Calculated properties

At the rVV10 level, Si2Sb2TeSe5 (space group P1) (at 3 GPa) shows a volume of 26.1 Å³ per atom.
At the DFT-HSE06 level, Li2SrGeS4 (space group I-42m) shows a computed smallest direct gap of 3.136 eV. Measurements on it find a band gap of 3.75 eV (tetragonal).
At the rev-vdW-DF2 level, BaSrMgB2S6 (space group Cm) (-1% biaxial strain in the (100) plane) shows a computed smallest direct gap of 1.675 eV.
According to DFT-HSE06, barium silver phosphide (BaAg2P2) (space group I4/mmm) has a computed band gap of 0.00 eV.